Simulation summary

- Tb2Ir2Ge (C2/c), (010) face: r2SCAN electron work function 3.5 eV
- NiZnGa4 (I4/mcm): r2SCAN+rVV10 computed band gap 0.0 eV
- CaGeO3 wollastonite (P-1), Si on Ge's site: r2SCAN, against HSE06's band edges position of the defect's donor level below E_CBM 4.73 eV, depth of the deepest CTL from the closest band edge 0.69 eV
- Y2Ti3O9 (Pnma): r2SCAN formation energy from the elements -3.5 eV/atom
- copper germanide (P63/mmc), (0001) face: r2SCAN (remark: on (0001), next to Cu) r2SCAN E_act for surface dissociation of H2 (gas-phase initial state) 0.73 eV, ETS for H2 dissociation in r2SCAN 0.73 eV, adsorption energy ΔE_ads of H2 dissociated into neighboring fragments, calculated with r2SCAN -0.37 eV
- zirconium molybdate (P-3m1): the RPA on parting layers (on PBEsol's orbitals, with optB86b-vdW's spacing and relaxation) RPA exfoliation energy 23.7 meV/Å²
- La3Sb2Te (Immm): PBEsol net magnetic moment μ 0.0 μB per atom
- Sm2Ru5Ga9 (I4/mmm), (112) face: r2SCAN electron work function 3.5 eV
- magnesium acetylide (P42/mnm): r2SCAN rigidity modulus 29 GPa, Young's modulus 78 GPa
- ZrVC2 (R-3m): r2SCAN computed band gap 0.0 eV
- K2TiTeO6 (P-31c): r2SCAN+rVV10 net magnetic moment μ 0.0 μB per atom
- SrIn2P2 (P63/mmc): the study of doping limits (r2SCAN, against HSE06's band edges) EC − EF at the n-type doping limit -0.20 eV, p-type pinning level E_pin − E_VBM -1.11 eV